Relaxed structures from a DFT study of interstitial Be at the 90° Shockley partial in Si (Fd-3m)

They can include metastable forms and reference structures, such as a clean host or a free molecule. Learned potentials proposed many of the starting structures, and made any amorphous part.

The defect in the dipole's cell (BeSi576, charge +2, net moment 0.1 μB), relaxed in r2SCAN:
577
Lattice="18.8433 -18.9121 -0.0004 21.0148 18.9121 -0.0003 0 0 15.3992" pbc="T T T"
Si 16.459 -12.988 0.05
Si 23.084 -12.989 0.046
Si 18.674 -12.201 0.041
Si 25.257 -12.155 0.037
Si 11.921 -9.858 0.031
Si 14.164 -9.057 0
Si 9.706 -5.789 0.047
Si 30.702 5.796 0.029
Si 32.949 6.645 0.049
Si 26.255 9.057 0
Si 28.493 9.855 0.032
Si 15.172 12.176 0.033
Si 21.758 12.211 0.04
Si 17.349 12.996 0.044
Si 23.973 12.997 0.049
Si 21.012 -16.151 0.105
Si 16.568 -15.346 0.094
Si 7.476 -6.656 0.052
Si 9.696 -3.372 0.069
Si 31.768 -2.877 0.095
Si 5.072 -2.749 0.11
Si 35.373 2.754 0.116
Si 8.647 2.898 0.129
Si 30.756 3.336 0.075
Si 4.345 3.569 0.103
Si 17.257 15.346 0.105
Si 23.876 15.357 0.095
Si 19.431 16.159 0.103
Si 37.97 -0.395 0.198
Si 2.488 0.404 0.197
Si 4.744 -0.393 0.263
Si 35.718 0.406 0.276
Si 31.332 -0.588 0.535
Si 9.091 0.62 0.533
Si 11.36 0.63 1.423
Si 29.004 -0.623 1.468
Si 15.738 -0.394 1.689
Si 24.632 0.417 1.732
Si 26.369 -5.927 1.846
Si 26.42 -3.586 1.814
Si 13.145 -3.474 1.823
Si 19.888 -3.542 1.827
Si 28.648 -2.923 1.795
Si 15.444 -2.741 1.818
Si 22.124 -2.738 1.822
Si 22.381 -0.388 1.761
Si 17.999 0.398 1.752
Si 18.281 2.747 1.813
Si 24.958 2.756 1.819
Si 11.776 2.913 1.783
Si 13.989 3.599 1.8
Si 20.516 3.553 1.826
Si 14.052 5.939 1.841
Si 15.293 -9.837 1.93
Si 21.945 -9.842 1.918
Si 28.519 -9.794 1.865
Si 17.525 -9.054 1.918
Si 24.143 -9.036 1.908
Si 30.738 -6.783 1.862
Si 17.554 -6.691 1.875
Si 24.158 -6.692 1.867
Si 13.083 -5.856 1.879
Si 19.786 -5.901 1.867
Si 27.267 3.479 1.86
Si 20.627 5.912 1.865
Si 27.334 5.863 1.875
Si 16.257 6.708 1.862
Si 22.859 6.703 1.875
Si 9.686 6.801 1.86
Si 16.281 9.053 1.903
Si 22.898 9.065 1.917
Si 11.903 9.811 1.864
Si 25.129 9.847 1.929
Si 18.479 9.853 1.916
Si 17.702 -16.142 2.028
Si 19.899 -15.347 2.021
Si 13.095 -13.013 1.985
Si 19.788 -12.992 1.973
Si 15.322 -12.207 1.968
Si 21.986 -12.197 1.964
Si 10.814 -9.03 1.959
Si 10.826 -6.623 1.959
Si 32.911 -5.963 1.953
Si 6.32 -5.888 1.982
Si 32.857 -3.622 2.024
Si 6.248 -3.515 2.022
Si 34.998 -2.762 2.034
Si 8.468 -2.649 2.03
Si 5.44 2.769 2.039
Si 34.198 3.531 2.023
Si 7.569 3.662 2.041
Si 7.507 5.994 1.968
Si 29.594 6.616 1.96
Si 29.612 9.028 1.952
Si 18.447 12.206 1.963
Si 25.109 12.218 1.968
Si 20.644 13.002 1.971
Si 20.542 15.358 2.021
Si 22.739 16.151 2.028
Si 1.421 -0.401 2.117
Si 39.03 0.411 2.118
Si 31.981 2.656 2.052
Si 34.629 -0.421 2.206
Si 5.81 0.422 2.212
Si 8.089 -0.311 2.392
Si 32.348 0.328 2.404
Si 12.371 -0.303 3.418
Si 28.013 0.327 3.459
Si 25.727 -0.402 3.61
Si 14.664 0.408 3.59
Si 16.545 -3.538 3.75
Si 23.191 -3.533 3.748
Si 18.805 -2.75 3.749
Si 25.414 -2.744 3.731
Si 12.023 -2.646 3.74
Si 19.069 -0.399 3.686
Si 21.321 0.413 3.695
Si 14.994 2.753 3.718
Si 21.601 2.762 3.747
Si 17.216 3.543 3.741
Si 10.773 3.76 3.734
Si 18.636 -9.841 3.848
Si 25.223 -9.824 3.838
Si 27.42 -9.05 3.793
Si 20.851 -9.049 3.838
Si 14.195 -6.667 3.809
Si 20.878 -6.69 3.797
Si 27.421 -6.73 3.776
Si 29.64 -6.055 3.775
Si 16.449 -5.901 3.796
Si 23.093 -5.889 3.788
Si 29.654 -3.75 3.751
Si 28.402 2.658 3.763
Si 23.863 3.554 3.756
Si 17.321 5.9 3.783
Si 23.966 5.915 3.795
Si 10.778 6.066 3.773
Si 12.997 6.743 3.77
Si 19.536 6.701 3.795
Si 26.221 6.673 3.81
Si 13 9.065 3.792
Si 19.572 9.058 3.836
Si 26.256 9.055 3.847
Si 15.195 9.845 3.829
Si 21.786 9.852 3.847
Si 16.563 -15.347 3.943
Si 16.457 -12.988 3.899
Si 23.083 -12.991 3.896
Si 18.673 -12.201 3.891
Si 25.256 -12.158 3.887
Si 11.93 -9.848 3.884
Si 14.169 -9.048 3.85
Si 7.478 -6.659 3.899
Si 9.706 -5.79 3.896
Si 9.696 -3.373 3.918
Si 30.729 3.386 3.926
Si 30.721 5.799 3.898
Si 32.951 6.666 3.903
Si 28.495 9.851 3.88
Si 15.167 12.183 3.875
Si 21.757 12.211 3.89
Si 17.345 13.001 3.891
Si 23.973 12.997 3.899
Si 23.876 15.357 3.944
Si 21.011 -16.152 3.955
Si 31.778 -2.882 3.972
Si 5.072 -2.749 3.96
Si 37.95 -0.394 4.042
Si 2.491 0.404 4.046
Si 35.366 2.757 3.963
Si 8.647 2.898 3.979
Si 4.344 3.568 3.954
Si 17.25 15.353 3.951
Si 19.425 16.161 3.951
Si 4.746 -0.393 4.112
Si 35.69 0.402 4.109
Si 31.328 -0.61 4.386
Si 9.09 0.62 4.383
Si 29.063 -0.619 5.29
Si 11.359 0.63 5.273
Si 15.739 -0.393 5.54
Si 28.64 -2.899 5.643
Si 22.403 -0.386 5.609
Si 18 0.399 5.606
Si 24.662 0.41 5.558
Si 11.775 2.913 5.633
Si 28.518 -9.796 5.716
Si 30.738 -6.785 5.712
Si 17.556 -6.69 5.725
Si 24.159 -6.694 5.717
Si 13.084 -5.853 5.729
Si 19.789 -5.899 5.717
Si 26.365 -5.926 5.695
Si 26.427 -3.588 5.66
Si 13.146 -3.472 5.674
Si 19.893 -3.54 5.677
Si 15.445 -2.739 5.669
Si 22.129 -2.734 5.67
Si 18.281 2.748 5.663
Si 24.968 2.753 5.671
Si 27.266 3.491 5.684
Si 13.988 3.601 5.651
Si 20.517 3.553 5.676
Si 14.051 5.941 5.692
Si 20.628 5.911 5.715
Si 27.337 5.869 5.73
Si 16.255 6.71 5.711
Si 22.86 6.703 5.725
Si 9.685 6.8 5.71
Si 11.901 9.811 5.715
Si 13.095 -13.013 5.832
Si 19.787 -12.993 5.822
Si 15.322 -12.206 5.818
Si 21.985 -12.198 5.814
Si 15.295 -9.836 5.78
Si 21.944 -9.844 5.768
Si 17.526 -9.053 5.768
Si 10.815 -9.024 5.809
Si 24.14 -9.038 5.758
Si 10.827 -6.619 5.81
Si 32.916 -5.98 5.81
Si 6.322 -5.89 5.831
Si 7.507 5.993 5.819
Si 29.595 6.633 5.809
Si 29.611 9.036 5.808
Si 16.279 9.056 5.75
Si 22.898 9.065 5.766
Si 25.13 9.846 5.777
Si 18.477 9.855 5.765
Si 18.444 12.208 5.81
Si 25.11 12.217 5.816
Si 20.642 13.003 5.82
Si 17.7 -16.142 5.876
Si 19.897 -15.348 5.871
Si 32.864 -3.649 5.88
Si 6.249 -3.516 5.871
Si 34.993 -2.759 5.884
Si 8.468 -2.65 5.88
Si 31.968 2.66 5.879
Si 5.44 2.768 5.889
Si 34.187 3.528 5.87
Si 7.568 3.661 5.891
Si 20.54 15.358 5.868
Si 22.737 16.151 5.876
Si 1.418 -0.401 5.961
Si 39.025 0.411 5.957
Si 34.625 -0.414 6.057
Si 5.809 0.421 6.062
Si 8.089 -0.312 6.243
Si 32.346 0.324 6.236
Si 12.371 -0.303 7.268
Si 28.045 0.321 7.285
Si 25.753 -0.396 7.448
Si 14.663 0.409 7.439
Si 19.078 -0.397 7.536
Si 21.335 0.411 7.541
Si 27.42 -9.048 7.642
Si 20.881 -6.689 7.647
Si 27.422 -6.728 7.624
Si 29.641 -6.049 7.624
Si 16.451 -5.9 7.645
Si 23.095 -5.885 7.637
Si 29.651 -3.745 7.59
Si 16.548 -3.537 7.6
Si 23.197 -3.529 7.596
Si 18.809 -2.749 7.598
Si 25.419 -2.737 7.574
Si 12.023 -2.645 7.59
Si 28.401 2.66 7.591
Si 14.995 2.753 7.567
Si 21.604 2.762 7.597
Si 17.216 3.544 7.59
Si 23.864 3.553 7.6
Si 10.773 3.76 7.584
Si 17.321 5.902 7.631
Si 23.968 5.915 7.644
Si 10.778 6.065 7.623
Si 12.995 6.746 7.623
Si 19.536 6.702 7.643
Si 12.998 9.068 7.644
Si 16.46 -12.986 7.748
Si 23.083 -12.991 7.745
Si 18.674 -12.2 7.741
Si 25.255 -12.157 7.737
Si 11.932 -9.846 7.732
Si 18.638 -9.84 7.698
Si 25.223 -9.824 7.687
Si 14.17 -9.046 7.7
Si 20.852 -9.047 7.688
Si 14.197 -6.665 7.658
Si 9.706 -5.787 7.747
Si 30.722 5.802 7.742
Si 26.221 6.681 7.657
Si 32.952 6.668 7.749
Si 19.571 9.059 7.684
Si 26.255 9.06 7.699
Si 15.197 9.836 7.683
Si 21.786 9.851 7.696
Si 28.494 9.859 7.731
Si 15.171 12.17 7.729
Si 21.758 12.211 7.738
Si 17.345 13 7.741
Si 23.973 12.996 7.748
Si 21.01 -16.152 7.803
Si 16.563 -15.345 7.793
Si 7.477 -6.655 7.751
Si 9.696 -3.371 7.768
Si 31.778 -2.884 7.813
Si 5.072 -2.75 7.809
Si 35.367 2.76 7.806
Si 8.647 2.898 7.829
Si 30.729 3.388 7.76
Si 4.343 3.568 7.803
Si 17.25 15.351 7.796
Si 23.876 15.356 7.793
Si 19.426 16.161 7.801
Si 37.96 -0.394 7.888
Si 2.486 0.403 7.894
Si 35.707 0.406 7.947
Si 4.743 -0.394 7.962
Si 31.336 -0.608 8.222
Si 9.091 0.62 8.233
Si 29.073 -0.613 9.138
Si 11.359 0.63 9.123
Si 15.738 -0.393 9.388
Si 24.685 0.409 9.399
Si 26.366 -5.922 9.543
Si 26.429 -3.584 9.504
Si 13.146 -3.472 9.523
Si 19.897 -3.539 9.527
Si 28.642 -2.892 9.485
Si 15.445 -2.74 9.517
Si 22.133 -2.733 9.517
Si 22.418 -0.385 9.458
Si 17.998 0.399 9.45
Si 18.281 2.748 9.512
Si 24.969 2.754 9.516
Si 11.775 2.912 9.483
Si 27.266 3.493 9.513
Si 13.989 3.6 9.5
Si 20.517 3.554 9.524
Si 14.052 5.939 9.541
Si 15.296 -9.835 9.629
Si 21.945 -9.843 9.618
Si 28.518 -9.794 9.565
Si 17.527 -9.052 9.618
Si 24.141 -9.036 9.607
Si 30.732 -6.773 9.565
Si 17.557 -6.689 9.575
Si 24.161 -6.692 9.566
Si 13.084 -5.853 9.579
Si 19.79 -5.898 9.567
Si 20.627 5.913 9.564
Si 27.337 5.87 9.575
Si 16.257 6.707 9.562
Si 22.859 6.703 9.573
Si 9.685 6.801 9.56
Si 16.282 9.051 9.603
Si 22.898 9.065 9.616
Si 11.899 9.819 9.568
Si 25.13 9.846 9.629
Si 18.479 9.853 9.614
Si 17.701 -16.142 9.724
Si 19.898 -15.348 9.72
Si 13.098 -13.01 9.678
Si 19.788 -12.992 9.672
Si 15.324 -12.205 9.667
Si 21.985 -12.197 9.664
Si 10.815 -9.024 9.657
Si 10.827 -6.619 9.66
Si 32.917 -5.987 9.66
Si 6.32 -5.888 9.682
Si 32.866 -3.656 9.715
Si 6.248 -3.515 9.722
Si 34.994 -2.763 9.73
Si 8.467 -2.649 9.729
Si 31.971 2.669 9.714
Si 5.44 2.768 9.738
Si 34.191 3.532 9.715
Si 7.568 3.662 9.741
Si 7.507 5.994 9.668
Si 29.595 6.633 9.651
Si 29.611 9.037 9.656
Si 18.447 12.206 9.658
Si 25.109 12.217 9.668
Si 20.644 13.002 9.669
Si 20.542 15.357 9.716
Si 22.74 16.15 9.726
Si 1.421 -0.402 9.813
Si 39.029 0.411 9.806
Si 34.649 -0.416 9.892
Si 5.809 0.421 9.91
Si 32.38 0.337 10.05
Si 8.088 -0.311 10.092
Si 12.371 -0.303 11.118
Si 28.065 0.332 11.141
Si 25.767 -0.4 11.299
Si 14.663 0.408 11.289
Si 29.635 -3.723 11.445
Si 16.546 -3.538 11.448
Si 23.198 -3.529 11.445
Si 18.806 -2.75 11.445
Si 25.422 -2.738 11.42
Si 12.023 -2.646 11.44
Si 19.072 -0.398 11.38
Si 21.326 0.412 11.378
Si 28.4 2.668 11.423
Si 14.995 2.752 11.417
Si 21.602 2.762 11.445
Si 17.216 3.543 11.441
Si 23.863 3.553 11.443
Si 10.773 3.76 11.434
Si 18.638 -9.84 11.548
Si 25.224 -9.822 11.537
Si 14.169 -9.048 11.549
Si 20.853 -9.047 11.538
Si 27.42 -9.046 11.493
Si 14.195 -6.667 11.508
Si 20.881 -6.688 11.496
Si 27.419 -6.725 11.473
Si 29.633 -6.036 11.482
Si 16.449 -5.902 11.494
Si 23.097 -5.885 11.486
Si 17.322 5.9 11.483
Si 23.965 5.914 11.493
Si 10.778 6.066 11.473
Si 12.996 6.744 11.47
Si 19.536 6.701 11.493
Si 26.22 6.674 11.505
Si 13.001 9.065 11.49
Si 19.572 9.059 11.535
Si 15.199 9.837 11.534
Si 21.786 9.852 11.546
Si 16.566 -15.346 11.643
Si 16.46 -12.988 11.597
Si 23.084 -12.99 11.595
Si 18.675 -12.2 11.591
Si 25.256 -12.156 11.587
Si 11.931 -9.847 11.581
Si 7.476 -6.656 11.602
Si 9.706 -5.789 11.597
Si 9.696 -3.372 11.618
Si 35.369 2.756 11.649
Si 30.724 3.39 11.592
Si 30.722 5.805 11.586
Si 32.953 6.666 11.596
Si 26.255 9.056 11.55
Si 28.493 9.856 11.58
Si 15.174 12.172 11.58
Si 21.758 12.211 11.589
Si 17.349 12.997 11.589
Si 23.973 12.997 11.598
Si 17.256 15.348 11.64
Si 23.876 15.357 11.644
Si 21.011 -16.151 11.654
Si 31.779 -2.911 11.652
Si 5.072 -2.749 11.659
Si 37.971 -0.397 11.741
Si 2.489 0.404 11.745
Si 8.647 2.898 11.678
Si 4.344 3.569 11.653
Si 19.432 16.159 11.651
Si 4.745 -0.393 11.812
Si 35.719 0.406 11.786
Si 31.406 -0.623 12.029
Si 9.09 0.62 12.083
Si 29.137 -0.561 13.007
Si 11.359 0.63 12.973
Si 15.739 -0.394 13.238
Si 24.648 0.413 13.22
Si 22.39 -0.388 13.298
Si 18 0.398 13.3
Si 11.775 2.912 13.333
Si 27.262 3.48 13.346
Si 13.989 3.599 13.349
Si 28.52 -9.793 13.414
Si 30.74 -6.78 13.407
Si 17.553 -6.693 13.425
Si 24.166 -6.683 13.416
Si 13.083 -5.855 13.428
Si 19.786 -5.902 13.416
Si 26.375 -5.909 13.395
Si 26.44 -3.564 13.355
Si 13.146 -3.473 13.373
Si 19.889 -3.543 13.375
Si 28.658 -2.856 13.366
Si 15.445 -2.741 13.367
Si 22.125 -2.738 13.363
Si 18.281 2.747 13.362
Si 24.958 2.753 13.367
Si 20.517 3.553 13.374
Si 14.052 5.939 13.39
Si 20.627 5.912 13.414
Si 27.332 5.863 13.429
Si 16.257 6.707 13.413
Si 22.859 6.703 13.423
Si 9.686 6.802 13.409
Si 11.904 9.813 13.413
Si 13.09 -13.024 13.526
Si 19.79 -12.99 13.522
Si 15.321 -12.215 13.517
Si 21.988 -12.194 13.513
Si 15.291 -9.842 13.478
Si 21.949 -9.839 13.467
Si 17.523 -9.057 13.467
Si 10.814 -9.028 13.506
Si 24.146 -9.03 13.457
Si 10.826 -6.621 13.51
Si 32.921 -5.979 13.511
Si 6.32 -5.888 13.532
Si 31.961 2.643 13.538
Si 7.508 5.995 13.518
Si 29.588 6.628 13.493
Si 29.609 9.036 13.507
Si 16.282 9.052 13.454
Si 22.898 9.065 13.466
Si 25.129 9.846 13.478
Si 18.479 9.854 13.465
Si 18.447 12.208 13.51
Si 25.109 12.217 13.518
Si 20.644 13.001 13.52
Si 17.703 -16.141 13.576
Si 19.9 -15.346 13.571
Si 32.87 -3.641 13.57
Si 6.248 -3.515 13.571
Si 35.014 -2.774 13.583
Si 8.468 -2.649 13.579
Si 5.441 2.769 13.588
Si 34.205 3.513 13.574
Si 7.569 3.663 13.591
Si 20.543 15.357 13.569
Si 22.739 16.151 13.576
Si 1.422 -0.4 13.664
Si 39.03 0.412 13.662
Si 34.715 -0.427 13.756
Si 5.809 0.422 13.761
Si 8.088 -0.311 13.943
Si 32.437 0.3 13.872
Be 30.087 0.934 14.706
Si 12.371 -0.303 14.967
Si 27.886 0.279 15.043
Si 14.664 0.408 15.138
Si 19.07 -0.399 15.232
Si 25.612 -0.425 15.159
Si 21.325 0.411 15.233
Si 27.422 -9.047 15.341
Si 20.875 -6.694 15.346
Si 27.423 -6.724 15.322
Si 29.645 -6.058 15.323
Si 16.446 -5.906 15.344
Si 23.089 -5.895 15.336
Si 29.647 -3.749 15.289
Si 16.543 -3.541 15.298
Si 23.175 -3.541 15.296
Si 18.805 -2.752 15.296
Si 25.399 -2.77 15.277
Si 12.023 -2.646 15.29
Si 28.348 2.647 15.287
Si 14.995 2.752 15.266
Si 21.6 2.761 15.296
Si 17.216 3.542 15.291
Si 23.861 3.554 15.298
Si 10.773 3.76 15.283
Si 17.322 5.899 15.332
Si 23.964 5.915 15.344
Si 10.778 6.066 15.322
Si 12.997 6.743 15.32
Si 19.536 6.701 15.343
Si 13.001 9.065 15.341
Si 18.636 -9.842 15.397
Si 25.225 -9.821 15.386
Si 20.851 -9.051 15.387
Si 14.191 -6.672 15.358
Si 26.218 6.675 15.357
Si 19.571 9.059 15.385
Si 15.197 9.839 15.382
Si 21.786 9.851 15.396
